Simulation summary

- InGaZnO₄ in a low-density amorphous state at 5.53 g/cm³, In atom (bonded to 6 O; 2.69 Å from the defect) at interstitial H (charge +1; as a hydroxyl; nearest metals Zn at 2.4 Å, Zn at 2.4 Å, Zn at 2.4 Å, Ga at 2.4 Å and In at 2.7 Å): LAK on r²SCAN geometries (remark: such values missed their lab check, which had only other elements; a learned potential made the glass) QCC C_Q for In-115 224 MHz